DFT results

bare wurtzite ZnO(10-10), C atom (in C2H3O2; bonded to 2 O and C) of reacted acetic acid (split into C2H3O2 (on Zn) and H (on O)), coverage 0.75 per nm²
functional: r²SCAN on r²SCAN+rVV10 geometries
remark: other products may be lower; less sure, as electrons probably drifted into a level that the hole pulls down
net Bader charge of the core-ionized carbon atom, core-hole charge included: 0.47 e
Bader electrons gained by the adsorbate upon core-hole creation (overestimates the charge transfer): 0.33

Si vacancy near the interface of a pseudomorphic Ge layer grown on Si(001), 0.7 Å on the Si side of interface 1, site with 2 Ge and 2 Si bonded neighbours
functional: TASK
remark: one site in one model; shallow levels aren't counted; a nearby site is lower; a lower state of another sort isn't counted
energetically favored charge state with EF at the VBM of germanium: -1 e
most stable charge state for a Fermi level at the Ge conduction-band edge: -2 e